Computed values

Q: What does r2SCAN give for the Nd$_{2}$Hf$_{2}$O$_{7}$(111) surface (Fd$\bar{3}$m, cubic)?
A: The surface energy γ is 1.22 J m-2.

Task: estimate the r2SCAN result for MoAlGe (P3$_{2}$12, trigonal).
Answer: magnetization M 0.00 μB/atom

Q: What does r2SCAN+rVV10 give for AgHg$_{2}$GaSe$_{4}$ (I$\bar{4}$2m, tetragonal)?
A: The average volume per atom is 26.7 Å3/atom.

Q: What does the study of a defect in DD-RSH-CAM (with r2SCAN's lattice and size correction) give for Na on Ca's site in SrCa4O5 (C2/m)?
A: The E$_{C}$ − E$_{D}$ (DD-RSH-CAM) is 6.10 eV, the defect acceptor ionization energy E$_{A}$ − E$_{V}$ from DD-RSH-CAM is 1.73 eV and the distance of the deepest charge transition level from the closer band edge, calculated with DD-RSH-CAM is 1.73 eV.